Calculated properties

With r²SCAN, we obtain for the hydrogen–aluminum complex (H_i–Al_In) in bixbyite In2O3 (net charge +1, on the indium lattice site with 6 In–O bonds of 2.18 Å) a Bader charge of one O atom 1.1 Å from the defect center of -1.42 e, a Bader charge of one O atom 1.8 Å from the defect center of -1.38 e, a Bader charge of one O atom 2.1 Å from the defect center of -1.37 e, a Bader charge of one O atom 2.5 Å from the defect center of -1.38 e, a Bader charge of one O atom 2.6 Å from the defect center of -1.38 e and a Bader charge of one In atom 2.8 Å from the defect center of 1.92 e.
Calculations on a surface O atom (bonded to Si, and to Si of the adsorbate; 0.8 Å below the adsorbate-free surface's top heavy atom) beside reacted Si2H6 (split into H5Si2 (on O) and H (on Si)) on amorphous SiO2 after drying, with 1.4 free OH/nm² and exposed, strained Si centers (adsorbate coverage of 0.69 per nm²) with r2SCAN on r2SCAN+rVV10 geometries (remark: one small patch, and a learned potential made the glass; the surface is metastable, as it has a lower form; other products may be lower) yield a ground-state q_Bader(O) of -1.63 e and a net Bader charge of the core-ionized oxygen atom, core-hole charge included of -0.92 e.
Calculations on a surface O atom (bonded to H and Al; level with the surface's top heavy atom; one of 2 alike) of non-crystalline Al2O3 carrying 7.2 OH per nm² of surface with r2SCAN on r2SCAN+rVV10 geometries (remark: one small patch, and a learned potential made the glass; the surface is metastable, as it has a lower form) yield a ground-state q_Bader(O) of -1.46 e, a net Bader charge of the core-ionized oxygen atom, core-hole charge included of -0.82 e and an initial-state ΔBE(O 1s) range across like atoms (max − min) of 0.13 eV.
With r2SCAN on r2SCAN+rVV10 geometries, we obtain for a surface O atom (bonded to Zn, and to W of the adsorbate; 0.5 Å above the adsorbate-free surface's top heavy atom) beside the adsorbed product of the step O-H* + WF6 → O-WF5* + HF on hydroxylated wurtzite ZnO(0001) with a bridging OH density of 5.6 × 10¹⁴ cm⁻² (adsorbate coverage of 0.92 per nm²) (remark: the slab has an unscreened polarization field; the product may have lower forms; less sure, as electrons probably drifted into a level that the hole pulls down) a net Bader charge of the core-ionized oxygen atom, core-hole charge included of -0.66 e.
With r²SCAN, we obtain for the hydrogen–titanium complex (H_i–Ti_Hf) in monoclinic HfO2 (charge +1, atom: O with 1 H at 0.98 Å, 1 Ti at 2.13 Å and 2 Hf at 2.21 to 2.27 Å, 1.0 Å from the defect) an O Bader charge q (ground state) of -1.32 e and a defect-induced change in the Bader charge on oxygen of -0.03 e.
With r²SCAN, we obtain for a silicon-on-yttrium substitution (SiY) in bixbyite Y2O3 (charge +1, on the Y site with 6 O at 2.25 to 2.33 Å, atom: O with 3 Y at 2.14 to 2.16 Å, 3.0 Å from the defect) an O Bader charge q (ground state) of -1.42 e and a defect-induced change in the Bader charge on oxygen of 0.05 e.
With r2SCAN on r2SCAN+rVV10 geometries, we obtain for an O atom (in C2F3O2; bonded to C) of reacted CF3COOH (split into C2F3O2 (on Mo) and H (on Mo)) on p(2×1)-O/Mo(110) (0.5 ML, threefold hollow) (adsorbate coverage of 0.89 per nm²) (remark: other products may be lower) a ground-state q_Bader(O) of -1.13 e, a net Bader charge of the core-ionized oxygen atom, core-hole charge included of -0.71 e and a ΔN_Bader of the adsorbate (core-hole state minus ground state, overestimates charge transfer) of 0.70.
With r²SCAN, we obtain for F on O's site next to a vacancy of Sn in rutile SnO2 in P42/mnm (charge -3) an average net Bader charge of 2 oxygen atoms at a distance of 3.2 Å from the defect centre of -1.29 e, a Bader charge of one O atom 3.3 Å from the defect center of -1.24 e, a Bader charge of one Sn atom 3.5 Å from the defect center of 2.53 e, an average net Bader charge of 2 oxygen atoms at a distance of 3.8 Å from the defect centre of -1.29 e, a Bader charge of one O atom 3.9 Å from the defect center of -1.29 e and a Bader charge of one Sn atom 4.0 Å from the defect center of 2.57 e.